Computed values

## monoclinic ZrO2 (P21/c), interstitial F next to interstitial F
r²SCAN results
metastable (-/2-) charge transition level above the VBM: 0.85 eV

## wurtzite AlN (P63mc), Hf_{Al}-Ti_{Al} pair
HSE06 results
(2+/+) charge transition level above the VBM: 2.84 eV
(2+/+) charge transition level below the CBM: 2.75 eV
(+/0) charge transition level above the VBM: 4.15 eV
donor ionization energy (+/0): 1.45 eV
acceptor ionization energy (0/-): 5.04 eV
(0/-) charge transition level below the CBM: 0.56 eV

## (20-1) β-Ga2O3 surface, outermost layer half a plane of Ga, subsurface 2 O, from the bulk band edges
r²SCAN results
IP: 7.62 eV

## SrMoO3 (P4/mmm)
r²SCAN+U results
theoretical bandgap: 0.00 eV

## (10-11) χ-WCo3 surface, outermost layer 2 Co, subsurface WCo
r²SCAN results
outward displacement of the outermost Co atoms relative to the slab centre: -0.07 angstrom

## Ca5Sn2As6 (Pbam), As vacancy, site 4h at 0.07 0.39 0.5
HSE06 results
remark: further charges may be stable
(+/0) charge transition level above the VBM: 0.80 eV
donor ionization energy (+/0): 0.00 eV

## Nb2Se3 (C2/m)
r²SCAN+rVV10 results
E_exf per unit area: 21.3 meV/Å^2
energy of exfoliation: 72 meV atom⁻¹
N(EF) of the monolayer: 0.07 per eV per atom
monolayer band overlap: 0.04 eV
monolayer WF: 5.16 eV

## SrMg2Sb2 (P-3m1), Al_{Mg} center
r²SCAN+rVV10 with HSE06 band edges results
(+/0) charge transition level above the VBM: 1.48 eV
donor ionization energy (+/0): 0.02 eV

## (010) La3InO6 surface (Cmc21), outermost layer 2 O, subsurface O and 3 La, from the bulk band edges
r²SCAN results
electron affinity (EA): 2.85 eV

## (130) Sc6InS4 surface (Cmcm), outermost layer half a plane of In, subsurface Sc
r²SCAN results
surface energy σ: 0.83 J/m^2

## CdSnAsP (I-42d), substitutionally disordered alloy
HSE06 results
theoretical bandgap: 0.78 eV

## zinc-blende ZnTe, Zr_{Zn} center
r²SCAN+rVV10 with HSE06 band edges results
remark: further charges may be stable
unpaired electron count at charge +2: 0.00
unpaired electron count at charge +1: 1
unpaired electron count at charge 0: 2
unpaired electron count at charge -2: 0.00

## LaCuS2 (P21/c), La_{i} center, defect formation energy minimized over growth conditions
r²SCAN with HSE06 band edges results
formation energy at the VBM for charge state +3: 0.95 eV
formation energy at the VBM for charge state +2: 2.37 eV
formation energy at the VBM for charge state 0: 6.15 eV
formation energy at the VBM for charge state -1: 8.19 eV
formation energy at the VBM for charge state -2: 10.67 eV

## monoclinic RbTaO3 (C2/m), C_{O} center, 4i Wyckoff site with reduced coordinates (0.12, 0, 0.45)
HSE06 results
(4+/3+) charge transition level above the VBM: 1.97 eV
(4+/3+) charge transition level below the CBM: 3.16 eV
(3+/2+) charge transition level above the VBM: 2.90 eV
(3+/2+) charge transition level below the CBM: 2.23 eV
(2+/+) charge transition level above the VBM: 3.02 eV
(2+/+) charge transition level below the CBM: 2.11 eV

## Ca2Rh (Fm-3m), v_{Rh}⁰ center, at the Rh-rich extreme
r²SCAN results
E_form: 0.70 eV

## monoclinic Y2O3 (C2/m), (20-1) surface, ending in O over O and 2 Y
r²SCAN results
outward displacement of the outermost O atoms relative to the slab centre: -0.09 angstrom